CH3CHCHC adsorbed on Al/Ni-terminated NiAl(110) was studied in rev-vdW-DF2, where its Bader charge on the adsorbate (net) equals -1.30 e, its ΔWF on adsorption, 0.94 nm² per adsorbate equals -0.63 eV and its highest adsorbate normal-mode frequency (harmonic approximation) equals 3012 1/cm.
butanal adsorbed on amorphous HfO2 with 6.7 OH per nm² (coverage 0.84 per nm², intact) was studied in r2SCAN+rVV10 (remark: one small patch, and a learned potential made the glass; a bond of the surface opens), where its Bader charge on the adsorbate (net, positive for electron loss) equals -0.14 e and its change in vacuum level on adsorption equals -0.05 eV.
(1,5-cyclooctadiene)(ethylcyclopentadienyl)iridium adsorbed on bare Cu(111) (intact molecule, surface coverage 0.67 nm^-2) was studied in r2SCAN+rVV10, where its Bader charge on the adsorbate (net, positive for electron loss) equals -0.02 e and its ΔWF on adsorption equals -0.81 eV.
Within r2SCAN+rVV10, OH on an otherwise clean Mo(110) surface (intact molecule, surface coverage 0.89 nm^-2) is found to have a Bader charge on the adsorbate (net, positive for electron loss) of -0.66 e, a ΔWF on adsorption of -0.40 eV and an adsorbate magnetic moment, Hirshfeld spin analysis, magnitude of 0.00 μ_B.
SiCl<sub>4</sub> on an otherwise clean Nb(110) surface (intact molecule, surface coverage 0.81 nm^-2) was studied in r2SCAN+rVV10 (remark: at best metastable, as a reacted form is lower in r2SCAN+rVV10), where its Bader charge on the adsorbate (net, positive for electron loss) equals -0.21 e and its ΔWF on adsorption equals -0.82 eV.
Ir(CH<sub>2</sub>CHCCH<sub>2</sub>) adsorbed on the Ir (111) facet was studied in rev-vdW-DF2, where its Bader charge on the adsorbate (net) equals -0.07 e, its ΔWF on adsorption, 1.03 nm² per adsorbate equals -0.94 eV and its highest adsorbate normal-mode frequency (harmonic approximation) equals 3085 1/cm.
AlMe3 adsorbed on TiN(111), with a full layer of O in the places of the next N (intact molecule, surface coverage 1.08 nm^-2) was studied in r2SCAN+rVV10 (remark: an idealized termination; at best metastable, as a reacted form is lower in r2SCAN+rVV10; a bond of the surface opens), where its Bader charge on the adsorbate (net, positive for electron loss) equals 0.34 e and its ΔWF on adsorption equals -1.15 eV.
Within rev-vdW-DF2, CH3C(CH3)NCCH3 adsorbed on Al-terminated θ-CuAl2(001) is found to have a Bader charge on the adsorbate (net) of -1.54 e, a ΔWF on adsorption, 1.46 nm² per adsorbate of -0.64 eV and a highest adsorbate normal-mode frequency (harmonic approximation) of 3020 1/cm.